Task: estimate the HSE06 result for InP.
Answer: theoretical band-gap energy 1.3 eV
Experimentally, it has a band gap of 1.34 eV (zincblende, 300 K, direct).